Task: estimate the DFT (r2SCAN) result for tetragonal BaScCo$_4$P$_4$ [P4/mmm, no. 123].
Answer: states at the Fermi level 0.45 per eV per atom

Task: estimate the r2SCAN+rVV10 result for hexagonal Ba$_3$Ca$_3$As$_4$P$_2$ [P-62m, no. 189].
Answer: hole mass (in the ab plane) 0.96 m_e and hole mass (along c) 0.48 m_e

Task: estimate the r2SCAN+rVV10 result for monoclinic TlAgHgTe$_2$ [C2/m, no. 12].
Answer: nearest neighbours (Ag–Te) 2.73 Å, nearest neighbours (Hg–Te) 2.75 Å and nearest neighbours (Tl–Te) 3.36 Å

Q: What does DFT (r2SCAN) give for orthorhombic LiAlSbS$_4$ [Imma, no. 74]?
A: The volume is 20.2 Å³ per atom.

Q: What does DFT (r2SCAN) give for monoclinic Zr$_5$Bi$_2$ [C2/c, no. 15]?
A: The nearest neighbours (Zr–Zr) is 3.05 Å and the nearest neighbours (Zr–Bi) is 3.09 Å.

Task: estimate the DFT (r2SCAN) result for orthorhombic ZrPdZn [Cmcm, no. 63].
Answer: permittivity at 633 nm (ε1) -3.0 and permittivity at 633 nm (ε2) 17

Q: What does DFT (r2SCAN) give for orthorhombic W$_2$MoB [Cmcm, no. 63]?
A: The formation energy is -0.15 eV per atom.

Q: What does r2SCAN+rVV10 give for orthorhombic C$_6$H$_{12}$CuN$_2$O$_8$ [Fdd2, no. 43]?
A: The quadrupole coupling size (Cu) is 78.4 MHz and the highest NQR line (Cu) is 39.3 MHz.

Task: estimate the DFT (r2SCAN) result for monoclinic Ca$_3$Ga$_2$Si$_4$ [C2/m, no. 12].
Answer: plasma frequency 4.22 eV, rms Fermi velocity 6.44 ×10⁵ m/s, resistivity times mean free path 19.1 ×10⁻¹⁶ Ω m², lowest plasma frequency 2.63 eV, highest plasma frequency 5.29 eV and resistivity times mean free path along best axis 12.8 ×10⁻¹⁶ Ω m²

Task: estimate the r2SCAN+U result for monoclinic MgCr$_2$O$_6$ [C2/m, no. 12].
Answer: formation energy -2.04 eV per atom

Task: estimate the DFT (r2SCAN) result for the 193Ir Mössbauer effect in monoclinic MnIrGe$_2$ [C2/m, no. 12].
Answer: isomer shift against Ir metal (Ir) -0.46 mm/s

Task: estimate the DFT (r2SCAN) result for URu₂Zn [P4/mmm].
Answer: absorption of a small sphere in water (400 to 700 nm) 9.1 μm²/μm³ and absorption of a small sphere in water (700 to 1350 nm) 3.1 μm²/μm³

Task: estimate the r2SCAN+rVV10 result for monoclinic CsTi$_5$Te$_8$ [C2/m, no. 12].
Answer: resistivity times mean free path along worst axis 146 ×10⁻¹⁶ Ω m² and spin polarisation of current 82 %

Q: What does DFT (r2SCAN) give for tetragonal YScNi$_2$ [P4/mmm, no. 123]?
A: The field gradient Vzz (Ni) is -0.62 ×10²¹ V/m², the field gradient's asymmetry (Ni) is 0.00, the quadrupole coupling size (Ni) is 2.44 MHz and the highest NQR line (Ni) is 1.22 MHz.

Q: What does DFT (r2SCAN) give for rhombohedral Au$_6$Zn$_8$Ge [R-3, no. 148]?
A: The electrons per atom (filled shells, Au 5d) is 9.7, the band centre from the Fermi level (filled shells, Au 5d) is -5.24 eV, the electrons per atom (filled shells, Zn 3d) is 10, the band centre from the Fermi level (filled shells, Zn 3d) is -7.54 eV, the electrons per atom (filled shells, Ge 4s) is 1.8 and the band centre from the Fermi level (filled shells, Ge 4s) is -8.69 eV.

Task: estimate the r2SCAN + SOC result for RbCeAgS3 [Cmcm].
Answer: valence spin splitting 0.00 meV, valence spin splitting coefficient α 0.00 eV Å, conduction spin splitting 0.00 meV and conduction spin splitting coefficient α 0.00 eV Å